Simulation summary

* InGaZnO4 (amorphous, low density, 5.24 g/cm³), O atom (bonded to 1 Ga and 3 Zn; 2.61 Å from the defect) at an O vacancy holding one H (charge -1; as H on metal; the missing O was bonded to 1 Ga and 2 Zn; nearest metals Zn at 1.6 Å, Ga at 1.7 Å, Zn at 2.1 Å, Zn at 2.8 Å and Zn at 3.7 Å): DFT (r2SCAN) (remark: such values missed their lab check; a learned potential made the glass; it may ionize in a larger cell; metals trap two of the electrons, and in HSE06 such forms are almost never as stable as charge +1) C_Q(¹⁷O) 3.53 MHz, asymmetry ηQ of the quadrupole coupling tensor 0.86
* freestanding ZrO2 membrane with (101) faces and 5 cation layers, derived from the tetragonal P42/nmc polymorph, indexed on a 3.6 × 3.6 × 5.2 Å cell, with 4 × (O replaced by NH) on each face per 45 Å² cell: one-shot HSE06 on r2SCAN+rVV10 orbitals and geometries (remark: not checked against measurements; sensitive to the arrangement of H) ionisation energy change ΔIE from the bare film (bulk band-edge reference, two-face average) -1.62 eV